Calculated properties

Ca1 O6 Sn1 Sr1 Ti1 (space group Pmmm, no. 47) was studied in vdW-DF-C09, where its directionally averaged hole effective mass (harmonic mean) equals 1.129 m_0.